La4Co3In16 (P4/mmm) by r2SCAN meta-GGA => partial DOS of La 5d states at EF per eV and La atom 0.27, partial DOS of La 4f states at EF per eV and La atom 0.071, partial DOS of Co 3d states at EF per eV and Co atom 0.63, partial DOS of In 5s states at EF per eV and In atom 0.031, partial DOS of In 5p states at EF per eV and In atom 0.14
TiTeS (P3m1) by r2SCAN+rVV10 => partial DOS of Ti 3d states at EF per eV and Ti atom 0.77, partial DOS of Te 5s states at EF per eV and Te atom 0.004, partial DOS of Te 5p states at EF per eV and Te atom 0.057, partial DOS of S 3p states at EF per eV and S atom 0.11